Calculated properties

Formula	Symmetry	Functional	Result
NaBaNiH$_{3}$	No. 194	DFT-r2SCAN	band gap E$_{g}$ neglecting spin-orbit coupling (r2SCAN) 1.28 eV
Fe$_{2}$Pd$_{5}$Al	No. 55	DFT-r2SCAN	d$_{NN}$(Pd–Al) 2.52 Å; d$_{NN}$(Fe–Pd) 2.62 Å
U$_{2}$H$_{2}$I$_{3}$Br	No. 156	r²SCAN+rVV10 shifted to the HSE06 gap	theoretical absorption onset energy minus bandgap 0.06 eV; direct optical absorption onset E$_{onset}$ at 10 μm⁻¹ 3.09 eV; optical absorption coefficient for vertical transitions at a wavelength of 589 nm 2.2 per μm; ideal PCE at 0.5 μm absorber thickness (direct transitions only) 21.8 %
HfNiRhIn	No. 216	DFT-r2SCAN	reflectance at 450 nm 47 %; reflectance at 550 nm 40 %; reflectance at 633 nm 40 %; reflectance at 650 nm 41 %
Sr$_{2}$CaAu	No. 63	DFT-r2SCAN	absorptive part of the interband relative permittivity at 0.5 eV 51; absorptive part of the interband relative permittivity at 0.75 eV 45; absorptive part of the interband relative permittivity at 1 eV 28; absorptive part of the interband relative permittivity at 1.25 eV 15; absorptive part of the interband relative permittivity at 1.5 eV 10; absorptive part of the interband relative permittivity at 2 eV 7.2
CuMgIn$_{4}$S$_{8}$	No. 160	DFT-r2SCAN	V$_{zz}$(Cu) 0.68 ×10²¹ V/m²; η of the EFG at Cu 0.00; Cu quadrupolar coupling magnitude 3.64 MHz; highest zero-field quadrupole resonance frequency of the Cu nuclei 1.82 MHz; V$_{zz}$(Mg) 0.11 ×10²¹ V/m²; η of the EFG at Mg 0.00
C$_{4}$H$_{8}$AgNO$_{2}$S	No. 19	r²SCAN+rVV10	average partial charge on silver by Bader partitioning 0.58 e; average partial charge on carbon by Bader partitioning 0.46 e; average partial charge on oxygen by Bader partitioning -1.26 e; average partial charge on nitrogen by Bader partitioning -1.11 e; average partial charge on hydrogen by Bader partitioning 0.16 e; average partial charge on sulfur by Bader partitioning -0.02 e
SmPdPb	P-62m	DFT-r2SCAN	n(Sm 5d) per atom summed over filled states 2.1; mean energy of the filled samarium 5d states measured from the Fermi level -2.30 eV; n(Pd 4d) per atom summed over filled states 9.3; mean energy of the filled palladium 4d states measured from the Fermi level -3.35 eV; n(Pb 6s) per atom summed over filled states 1.5; mean energy of the filled lead 6s states measured from the Fermi level -9.07 eV